Calculated properties

Q: What does WC give for zinc-blende GaAs [F-43m] (+4.5% uniaxial strain along [001], other dimensions held)?
A: The calculated bandgap is 0.0 eV.
In experiments on unstrained GaAs (cubic, F-43m), the band gap is 1.4 eV (298 K).

Q: What does DFT-HSE06 give for CsBrF6 [R-3m]?
A: The calculated bandgap is 5.3 eV.

Task: estimate the B3LYP result for K2RhO2F [P-3m1].
Answer: calculated bandgap 3.5 eV

Q: What does DFT-HSE06 give for TiTaSi2 [Pmc21]?
A: The calculated bandgap is 0.0 eV.

Task: estimate the PBE0+SOC result for MoBa3O6 [C2/m, No. 12] (under biaxial strain of +2% in the (010) plane, other dimensions fixed).
Answer: calculated bandgap 4.0 eV

Q: What does DFT-HSE06 give for Tl2GeSeTe [P21/m, No. 11]?
A: The calculated bandgap is 0.9 eV.

Q: What does rMS-RPBEl give for Cd2Co2Ge [P-3m1, No. 164]?
A: The calculated bandgap is 0.0 eV.

Q: What does HSE03 give for Sn2HfGeO8 [Cmmm, No. 65]?
A: The calculated bandgap is 3.4 eV.

Task: estimate the DFT-r2SCAN result for ZnIn2Se4 [P-42m] (+2% biaxial strain in the (001) plane, other dimensions held).
Answer: calculated bandgap 1.3 eV
In experiments on unstrained ZnIn2Se4 (phase not stated), the band gap is 1.82 eV (single crystal, photoelectric measurements).

Q: What does r2SCAN+D4 give for Bi3SbSeTe5 [Cm, No. 8]?
A: The calculated bandgap is 0.5 eV.

Q: What does rev-vdW-DF2 give for ditungsten nitride (W2N) [Pnnm, No. 58]?
A: The calculated bandgap is 0.0 eV.

Task: estimate the DFT-HSE06 result for LaTiSiGe2 [I-4m2] (on the lattice of LaTiAlGe2).
Answer: calculated bandgap 0.0 eV